Calculated properties

According to PET-OMat-S+D3(BJ) (machine-learned potential), Cd4SSe3 (Pmm2) has an E_f of -0.58 eV per atom.
At the PBEsol level, Cs3Na3Bi2 (P3m1) shows an E_f of -0.37 eV per atom.
According to PBEsol, B19 WIr has an E_f of -0.32 eV per atom.
According to r²SCAN, In3Ga5As8 (R3m) (R3m-ordered, unlike-pair fraction 12%) has an E_f of -0.40 eV per atom.
According to PBEsol, CdGa7 (Fm-3m) has an E_f of 0.03 eV per atom.
According to PBEsol, Y2FeO4 (I4/mmm) has an E_f of -2.71 eV per atom.
At the LDA level, NbNi7 (P-6m2) shows an E_f of -0.14 eV per atom.
At the r²SCAN level, ZrCo7 (P-6m2) shows an E_f of 0.08 eV per atom.